Computed values

Calculations on the initial uptake of (cyclopentadienyl)tris(dimethylamido)hafnium after the inhibitor methanethiol (100 Pa; a layer with a one-molecule gap in each cell wherever it stays) on pair of bare Cu(111) and, as its reference, amorphous HfO<sub>2</sub> with 6.7 OH/nm² (P<sub>prec</sub> = 10 Pa) with transition-state theory on optB88-vdW//r²SCAN+rVV10 (no better than guessing on published processes) (remark: r2SCAN+rVV10 missed its lab check on sticking probabilities; first steps on ideal surfaces, not a film's selectivity; one patch of a glass that a learned potential made; this approach missed its lab check on selectivity; uptake on HfO2 may be too low) yield a log10 of the Cu(111)/HfO<sub>2</sub> uptake rate ratio at 150 °C of -5.5.